| crystal | space group | method | remark | result |
|---|---|---|---|---|
| MgSeO4·3H2O | P2_13 | r2SCAN meta-GGA | - | heat of formation -1.26 eV per atom |
| Cu2LaKSb2S6 | Pmn2_1 | r2SCAN+rVV10 | - | ρ 4.42 g/cm^3; E_hull (compound itself excluded from the hull) 6 meV atom⁻¹; cohesion energy 4.09 eV per atom |
| Ce2BaO4(001) surface | Cmcm | r2SCAN meta-GGA | - | surface formation energy 0.81 J m⁻² |
| Cu2NiHf | Pmmn | r2SCAN meta-GGA | - | r2SCAN resistivity of a square wire of width 8 nm at 300 K 27.3 μΩ·cm |
| BeGaAlO4 | Pnma | HSE06 hybrid DFT | - | calculated minimum vertical gap between the valence and conduction bands 6.51 eV; calculated band gap including spin-orbit coupling 6.51 eV |
| ordered Ga0.25Al0.75P(11-21) surface | P3m1 | r2SCAN meta-GGA | may be polar | surface formation energy 1.15 J m⁻² |
| Y2O2Se | P-3m1 | r2SCAN+rVV10 | - | bulk modulus K 121 GPa |
| ordered PbSe0.25S0.75 | Pm-3m | r2SCAN+rVV10 | - | bulk modulus K 59 GPa |
| AgTi2N | P4/nmm | r2SCAN meta-GGA | - | heat of formation -1.01 eV per atom |
| Th3La3Cs2Ge5Se7(001) surface | P1 | DFT (PBEsol) | - | surface formation energy 0.20 J m⁻² |
| Gd15MnO24 | C2 | r2SCAN meta-GGA | the magnetic order is undecided | site magnetic moment (max.) 6.85 μB; magnetization 0.32 T; E(lowest non-FM order) − E(FM) -5 meV per magnetic atom |
| Rh4Ru3La7NaSi5 | Imm2 | r2SCAN meta-GGA | - | G 26 GPa; modulus of elasticity in tension 65 GPa |